Calculated properties

1. diamond-cubic Ge [Fd-3m], N on Ge's site, charge -1: HSE06 (remark: from a small supercell, whose images affect the defect strongly; the force constants are rough) on-site IFC of N (isotropic) 6.7 eV/Å²
2. zinc-blende SiC, N_{C} defect, in the q = +1 charge state: r2SCAN on-site IFC of N (isotropic) 18.5 eV/Å²